Simulation summary

compound; space group; system; theory; remark; result
cubic BAs; F-43m; interstitial Co; G0W0@r2SCAN + r2SCAN relaxation energies; "a lower state may be missing; less sure for a partly filled d or f shell; not converged with the cell's size; not checked against measurements"; transition level above valence band (0/-1) 1.74 eV
Σ9 (221)[1-10] symmetric tilt CSL boundary in a bicrystal of CsCl-type NiAl with fluorine in interstitial boundary sites; -; 4.06 solute atoms per nm²; PBEsol + Landauer transport; "the same calculation in r2SCAN missed its lab check on pure metals' clean boundaries; a lower structure may exist; may not be converged"; "specific resistance added to the clean boundary's 0.45 fΩ m²; specific resistance 1.51 fΩ m²; mean electron reflection probability 61.7 %; Landauer conductance per area 0.4082 ×10¹⁵ S/m²"
cyclo[CH2CH2CH2CH2CH2CH] adsorbed on Mo(321); -; -; RPBE//rev-vdW-DF2; the same calculation in rev-vdW-DF2 missed its lab check; formation energy (against CH4(g) and H2(g)) 4.94 eV
gas-phase reaction WCl2(NMe2)4 → WCl(NMe2)4 + Cl; -; -; ωB97M-V//PBE0-D3(BJ); the functionals disagree widely; "bond dissociation enthalpy at 298 K 280.1 kJ/mol; Gibbs energy of reaction at 298 K and 1 bar 237 kJ/mol; Gibbs energy of reaction at 500 K and 1 bar 207 kJ/mol; Gibbs energy of reaction at 700 K and 1 bar 179 kJ/mol"
NH₂/Al₃Ta(110) adlayer system with Al termination; -; 1.4 nm² cell; rev-vdW-DF2; not checked against measurements; "mean formation energy per adsorbate (0.7 per nm², against NH3(g) and H2(g)) -1.20 eV; mean formation energy per adsorbate (2.9 per nm², against NH3(g) and H2(g)) -1.11 eV; mean formation energy per adsorbate (4.3 per nm², against NH3(g) and H2(g)) -1.04 eV; mean formation energy per adsorbate (5.7 per nm², against NH3(g) and H2(g)) -0.95 eV; mean formation energy per adsorbate (7.2 per nm², against NH3(g) and H2(g)) -0.88 eV"
7-layer stack of H-MoTe2 in AbA BcB CaC AbA BcB CaC AbA stacking; -; sites lettered from the bottom, anions in capitals; r2SCAN+rVV10; not checked against measurements; "mean electrostatic potential at layer 2's atoms minus layer 1's (from the bottom) -44.6 mV; electron transfer upward from layer 1 to layer 2 1.44 ×10¹² cm⁻²; mean electrostatic potential at layer 3's atoms minus layer 2's (from the bottom) -52.9 mV; electron transfer upward from layer 2 to layer 3 1.57 ×10¹² cm⁻²; mean electrostatic potential at layer 4's atoms minus layer 3's (from the bottom) -53.4 mV; electron transfer upward from layer 3 to layer 4 1.58 ×10¹² cm⁻²"
amorphous InGaZnO4 of low density (5.53 g/cm³); -; "In atom (bonded to 6 O; 3.59 Å from the defect) at an O vacancy holding two H (charge +2; as one H on metal and a hydroxyl; the missing O was bonded to 1 In, 1 Ga and 1 Zn; nearest metals Zn at 1.9 Å, In at 2.1 Å, Ga at 2.7 Å, Zn at 3.4 Å and Zn at 3.4 Å)"; DFT-r2SCAN; "not checked against measurements; a learned potential made the glass; without the cell's charged background, about 0.2 eV higher per unit of positive charge; with the core hole its sign may differ"; "initial-state In 1s binding-energy shift (relative to its element's mean in the defect-free film) -0.12 eV; initial-state In 1s binding-energy shift (relative to the same atom without the defect) 0.11 eV"
Cu at the Σ5 (210)[001] symmetric tilt grain boundary of Rh (fcc); -; substituting for Rh, 1.24 solute atoms per nm²; LAK + Landauer transport; "the same calculation in r2SCAN missed its lab check on pure metals' clean boundaries; may not be converged"; "specific resistance added to the clean boundary's 0.043 fΩ m²; specific resistance 0.345 fΩ m²; mean electron reflection probability 45.0 %; Landauer conductance per area 1.305 ×10¹⁵ S/m²"